Calculated properties

Crystal	Space group	Case	Theory	Remark	Result
tetragonal Ba<sub>3</sub>Hf<sub>2</sub>O<sub>7</sub>	I4/mmm	-	r²SCAN	-	static dielectric constant 30.0
Au4Si	I-42m	-	PBEsol	-	formation energy from the elements -0.05 eV atom⁻¹
AgHg2GaTe4	I-42m	+1.2% biaxial strain in the (001) plane	PBEsol+D3	-	calculated E<sub>g</sub> 0.00 eV
monoclinic NaTlS<sub>5</sub>	Cm	-	r²SCAN	-	Na-site bond length averaged over the 10 nearest neighbours 3.383 Å
tetragonal AlB<sub>2</sub>As<sub>3</sub>	I-4m2	at 7.5 GPa	r²SCAN	-	cell volume per atom 15.6 A^3/atom
rhombohedral NbB<sub>3</sub>	R-3m	-	MACE-MPA-0 (machine-learned potential)	-	lowest optical phonon frequency at Γ (imaginary shown as negative) 172.9 cm⁻¹
hexagonal YbHgSn	P6<sub>3</sub>mc	(0001) biaxial strain, ε<sub>∥</sub> = +2%, ε<sub>⊥</sub> = 0	WC	doubtful	density of states within about 0.2 eV of the Fermi energy 1.093 states/eV per atom
rhombohedral CsRbHCl	R3m	-	evGW0@r2SCAN	-	calculated minimum direct band gap 6.436 eV